First-principles data

Within r2SCAN on HSE06 geometries, a Pt substitutional on Si (Pt_Si) in 3C-CSi (3C polytype, charge -1, spin 3/2, about Td symmetry, nucleus: C with 3 Si at 1.85 Å and 1 Pt at 2.07 Å, 2.07 Å from the atom with the most spin, mean of 4 alike) (remark: in a test radical the isotropic part was over 25% off the all-electron value) is found to have an A_iso(¹³C) of 11.5 MHz and a dipolar part of the ¹³C hyperfine interaction, (A∥ − A_iso)/2 of 6.55 MHz.